Simulation summary

Crystal	Symmetry	System	Theory	Remark	Result
Si–O bond-breaking reaction of the HF2⁻ anion with the silylated oxide or low-κ film model cluster SiH(CH3)2-OSiH3 in water	-	3 further explicit waters, etchant at 1 mol/L, associative path	PBE0-D3(BJ)/SMD//B3LYP-D4	this method missed its lab check; the change with temperature is unreliable	log10(k_Eyring/s⁻¹) per bond at 80 °C with 1 mol/L etchant -0.9
Ta	Im-3m	dissolved Pd	optB86b-vdW on r²SCAN geometries	the same calculation in r2SCAN missed its lab check	equilibrium E_a for interstitial diffusion, from the ground-state site 4.40 eV